Simulation summary

crystal; symmetry; theory; result
SrPtIn4; Pmma; DFT-r2SCAN; "average partial charge on strontium by Bader partitioning 1.36 e; average partial charge on platinum by Bader partitioning -1.39 e; average partial charge on indium by Bader partitioning 0.01 e"
La3Ru2In2; #62; DFT-r2SCAN; "average partial charge on lanthanum by Bader partitioning 1.11 e; average partial charge on ruthenium by Bader partitioning -1.31 e; average partial charge on indium by Bader partitioning -0.36 e"
C13H10ClNO; #2; r2SCAN+rVV10; "average partial charge on carbon by Bader partitioning 0.13 e; average partial charge on hydrogen by Bader partitioning 0.12 e; average partial charge on oxygen by Bader partitioning -1.24 e; average partial charge on nitrogen by Bader partitioning -1.32 e; average partial charge on chlorine by Bader partitioning -0.27 e"
Hf2IrPt; Cmcm; DFT-r2SCAN; "average partial charge on hafnium by Bader partitioning 1.82 e; average partial charge on iridium by Bader partitioning -2.07 e; average partial charge on platinum by Bader partitioning -1.57 e"
YFe6Si6; #191; DFT-r2SCAN; "average partial charge on yttrium by Bader partitioning 1.56 e; average partial charge on iron by Bader partitioning 0.00 e; average partial charge on silicon by Bader partitioning -0.26 e"
HfPdSb; #62; DFT-r2SCAN; "average partial charge on hafnium by Bader partitioning 1.45 e; average partial charge on palladium by Bader partitioning -0.82 e; average partial charge on antimony by Bader partitioning -0.63 e"
hexagonal WSi2; #180; DFT-r2SCAN; "average partial charge on tungsten by Bader partitioning 0.13 e; average partial charge on silicon by Bader partitioning -0.06 e"
FeF4; P212121; r2SCAN+U; "average partial charge on iron by Bader partitioning 2.24 e; average partial charge on fluorine by Bader partitioning -0.56 e"
CoAm2O4; P-1; r2SCAN+U; "average partial charge on cobalt by Bader partitioning 1.38 e; average partial charge on americium by Bader partitioning 1.97 e; average partial charge on oxygen by Bader partitioning -1.33 e"
Rb2CaThTe4; P2/m; r2SCAN+rVV10; "average partial charge on rubidium by Bader partitioning 0.78 e; average partial charge on calcium by Bader partitioning 1.48 e; average partial charge on thorium by Bader partitioning 2.09 e; average partial charge on tellurium by Bader partitioning -1.28 e"
Ca7Pd3; #186; DFT-r2SCAN; "average partial charge on calcium by Bader partitioning 1.10 e; average partial charge on palladium by Bader partitioning -2.55 e"
LiFe(SeO3)2; #122; r2SCAN+U; "average partial charge on lithium by Bader partitioning 0.91 e; average partial charge on iron by Bader partitioning 1.99 e; average partial charge on selenium by Bader partitioning 2.09 e; average partial charge on oxygen by Bader partitioning -1.18 e"
Ti2Ta3W2; #12; DFT-r2SCAN; "average partial charge on titanium by Bader partitioning 1.07 e; average partial charge on tantalum by Bader partitioning -0.09 e; average partial charge on tungsten by Bader partitioning -0.93 e"
RbK5Cl6; #12; r2SCAN+rVV10; "average partial charge on rubidium by Bader partitioning 0.84 e; average partial charge on potassium by Bader partitioning 0.85 e; average partial charge on chlorine by Bader partitioning -0.85 e"
Ba3Ru(CN)3; #176; DFT-r2SCAN; "average partial charge on barium by Bader partitioning 1.45 e; average partial charge on ruthenium by Bader partitioning -0.11 e; average partial charge on carbon by Bader partitioning 0.24 e; average partial charge on nitrogen by Bader partitioning -1.65 e"
La2Ir2Ga; #15; DFT-r2SCAN; "average partial charge on lanthanum by Bader partitioning 1.41 e; average partial charge on iridium by Bader partitioning -1.39 e; average partial charge on gallium by Bader partitioning -0.04 e"